DFT results

According to DFT-r2SCAN, Mg2Ir5SiB2(1 1 0) (space group P4/mbm) has a γ_surf of 2.00 J/m2.